Simulation summary

Compound, Case, Functional, Remark, Result
unsupported 5-cation-layer HfO2 (101) slab cleaved from the tetragonal P42/nmc phase, "planes indexed using lattice constants 3.6, 3.6, 5.2 Å, surface oxygen replaced by NH, 4 on each face of the 45 Å² cell", LDA on r²SCAN+rVV10 geometries, not checked against measurements; it may have no barrier to the lower form; sensitive to the arrangement of H; only metastable, absolute electrostatic potential energy difference between the vacuum regions on either side of the slab 0.01 eV
free-standing (001) nanosheet of β-Ga2O3 (C2/m) containing 6 layers of cations, "indexed with a = 12.2 Å, b = 3.0 Å, c = 5.8 Å, (2×1) slab, each surface with 5 adsorbed H2O per 37 Å²", LDA on r²SCAN+rVV10 geometries, not checked against measurements; some molecules are loosely bound and turn easily; sensitive to the arrangement of H, absolute electrostatic potential energy difference between the vacuum regions on either side of the slab 0.00 eV
unsupported 6-cation-layer ZrO2 (001) slab cleaved from the tetragonal P42/nmc phase, "indexed with a = 3.6 Å, b = 3.6 Å, c = 5.2 Å, coverage of 2 H2O per 26 Å² on each surface", r²SCAN+rVV10, "not checked against measurements; the film left that phase as it relaxed, and what it became depends on the search; sensitive to the arrangement of H", absolute electrostatic potential energy difference between the vacuum regions on either side of the slab 0.00 eV
a free-standing (011) film of 8 cation layers cut from monoclinic (P21/c) Hf0.5Zr0.5O2, "Hf and Zr in alternate planes, with 2 H2O taken up on each face per 38 Å² cell", r²SCAN+rVV10, not checked against measurements; sensitive to the arrangement of H, "absolute electrostatic potential energy difference between the vacuum regions on either side of the slab 0.12 eV; ionization potential change ΔI compared with the bare slab (bulk valence band top to vacuum level, both faces averaged) 0.46 eV"
a free-standing (100) film of 8 cation layers cut from anatase (I41/amd) TiO2, "2×1 cell, with 2 NH3 taken up on each face per 72 Å² cell", PBEsol on r²SCAN+rVV10 geometries, not checked against measurements; sensitive to the arrangement of H, absolute electrostatic potential energy difference between the vacuum regions on either side of the slab 0.00 eV